- IrPt8 [I4/mmm], (001) surface, 3.9 Å film: r²SCAN+SOC (remark: doubtful: it includes the strain energy of another functional's geometry) surface energy σ 2.1 J/m2
- ordered NiTe0.5Se1.5, neutral Ni vacancy (VNi) (next to 4 Se and 2 Te) in a sheet, supercell of 36 atoms: PBEsol near-Fermi-level density of states (DOS, window half-width ≈ 0.4 eV) 0.464 states/eV per atom
- orthorhombic Mg2CdZn2Se5 [Imm2]: r²SCAN ΔEf -1.1 eV atom⁻¹
- monoclinic NbTe2 [C2/m], Mg substituting for Nb (site 2 of 2), 1 in 9: vdW-DF2 (remark: doubtful: it includes the strain energy of another functional's geometry) substitution energy 0.2 eV
- GeSi6C6Sn [Cm]: HSE06 near-Fermi-level density of states (DOS, window half-width ≈ 0.4 eV) 0.063 states/eV per atom
- rhombohedral Pt3Ni5 [R3m], Ag atom occupying a Ni lattice site (AgNi) (site 3 of 5), x_Ag = 5%: r²SCAN (remark: doubtful: differences from other cells or methods may come from unequal k-meshes, smearings or other settings) M_tot per cell 18.29 μB
- tetragonal Fe8Pt [I4/mmm]: MEAM (force field) average volume per atom 12 Å^3/atom
- orthorhombic ordered Al0.25In0.75O [Amm2]: SG4 average volume per atom 17 Å^3/atom